Q: What does PBEsol give for O3-NaCrO2 [R-3m] (remark: not the ground state; doubtful)?
A: The theoretical band gap is 1.2 eV.

Q: What does revPBE+SOC give for yttrium scandium gallium nitride (YScGaN$_{3}$) [No. 156] (-3.6% biaxial strain parallel to (0001))?
A: The theoretical band gap is 0.7 eV.

Task: estimate the LAK result for TiZrLi$_{4}$Si$_{2}$O$_{10}$ [No. 99].
Answer: theoretical band gap 3.7 eV

Task: estimate the PBEsol result for aluminum gallium phosphide (AlGa$_{2}$P$_{3}$) [No. 119].
Answer: theoretical band gap 1.5 eV